First-principles data

Li₂Cu₂SiTe₃Se (Cm, #8); DFT-r2SCAN; E_f: -0.40 eV atom⁻¹
Tm₆AgTe₂ (P6̄2m, #189); DFT-PBEsol; E_f: -0.66 eV atom⁻¹
Mo₇Si₁₅BAsO₄₈ (P1, #1); r2SCAN+U; E_f: -2.61 eV atom⁻¹
Li₂Ru₄Ga₂Al₃ (I4/mmm, #139); r2SCAN+rVV10; E_f: -0.51 eV atom⁻¹